At the HSE06 level, a neutral Au-on-Sn antisite (site 3 of 3) in Ni2Au3CuSn6 (P-3m1) (36-atom cell) shows an electronic density of states near the Fermi level (within about 0.4 eV) of 0.313 states/eV per atom.